Formula, Symmetry, Theory, Result
NiPtSb2, P-3m1, HSE06, elastic constant C13 91.05 GPa; elastic constant C33 220.9 GPa; elastic constant C44 52.79 GPa; Poisson's ratio (Hill average) 0.343; longitudinal speed of sound in a polycrystal 4.194 km/s; transverse speed of sound in a polycrystal 2.051 km/s
tetragonal AlHfC2, P4/mmm, LDA, elastic constant C13 119.6 GPa; elastic constant C33 389.5 GPa; elastic constant C44 90.43 GPa; Poisson's ratio (Hill average) 0.273; longitudinal speed of sound in a polycrystal 6.639 km/s; transverse speed of sound in a polycrystal 3.712 km/s
tetragonal ordered SrS0.25Se0.75, P4/mmm, PBEsol, elastic constant C13 15.56 GPa; elastic constant C33 110.4 GPa; elastic constant C44 22.43 GPa; Poisson's ratio (Hill average) 0.234; longitudinal speed of sound in a polycrystal 4.443 km/s; transverse speed of sound in a polycrystal 2.617 km/s
BaCaO2, P63/mmc, HSE06, elastic constant C13 45.86 GPa; elastic constant C33 192.7 GPa; elastic constant C44 43.90 GPa; Poisson's ratio (Hill average) 0.273; longitudinal speed of sound in a polycrystal 5.487 km/s; transverse speed of sound in a polycrystal 3.066 km/s
tetragonal PtScMg, I4mm, optPBE-vdW, elastic constant C13 64.88 GPa; elastic constant C33 86.45 GPa; elastic constant C44 43.04 GPa; Drude plasma energy (mean over directions) 3.702 eV; Drude plasma energy (in the basal plane) 4.079 eV; Drude plasma energy (along c) 2.800 eV
LiZnAsO4, I-4, PBEsol, elastic constant C13 53.36 GPa; elastic constant C33 75.28 GPa; elastic constant C44 35.74 GPa; Poisson's ratio (Hill average) 0.330; longitudinal speed of sound in a polycrystal 4.716 km/s; transverse speed of sound in a polycrystal 2.377 km/s
tetragonal Pd2VCd, P4/mmm, PBEsol, elastic constant C13 134.3 GPa; elastic constant C33 234.8 GPa; elastic constant C44 84.41 GPa; Drude plasma energy (mean over directions) 5.056 eV; Drude plasma energy (in the basal plane) 4.929 eV; Drude plasma energy (along c) 5.300 eV
tetragonal ZnCuRhHf, I-4m2, HSE06, elastic constant C13 139.3 GPa; elastic constant C33 223.4 GPa; elastic constant C44 72.36 GPa; Poisson's ratio (Hill average) 0.375